Computed values

Q: What does r²SCAN give for TiMn3Ag3S8 (R-3m)?
A: The nearest neighbours (Mn–S) is 2.45 Å, the nearest neighbours (Ti–S) is 2.45 Å and the nearest neighbours (Ag–S) is 2.68 Å.

Q: What does r²SCAN give for LiGdC2N4 (P21/m)?
A: The nearest neighbours (C–N) is 1.21 Å, the nearest neighbours (Li–N) is 2.03 Å and the nearest neighbours (Gd–N) is 2.47 Å.

Task: estimate the r²SCAN result for CrZn2Ga (P4/mmm).
Answer: nearest neighbours (Cr–Ga) 2.71 Å and nearest neighbours (Zn–Zn) 2.71 Å

Q: What does r2SCAN+rVV10 give for VTaAg6Se8 (P-4m2)?
A: The nearest neighbours (V–Se) is 2.39 Å, the nearest neighbours (Ta–Se) is 2.48 Å and the nearest neighbours (Ag–Se) is 2.57 Å.

Q: What does r2SCAN+rVV10 give for C11H9ClN2 (P-1)?
A: The nearest neighbours (H–N) is 1.03 Å, the nearest neighbours (C–H) is 1.08 Å, the nearest neighbours (C–N) is 1.34 Å, the nearest neighbours (C–C) is 1.38 Å and the nearest neighbours (C–Cl) is 1.74 Å.

Task: estimate the r²SCAN result for CrLaGe3 (P63/mmc).
Answer: nearest neighbours (Ge–Ge) 2.56 Å, nearest neighbours (Cr–Ge) 2.58 Å and nearest neighbours (La–Ge) 3.12 Å

Task: estimate the r²SCAN result for IrNi2Hf (P4/mmm).
Answer: nearest neighbours (Hf–Ir) 2.68 Å and nearest neighbours (Ni–Ni) 2.68 Å

Q: What does r²SCAN give for CuFe2Ti3 (P4/mmm)?
A: The nearest neighbours (Ti–Fe) is 2.55 Å and the nearest neighbours (Ti–Cu) is 2.66 Å.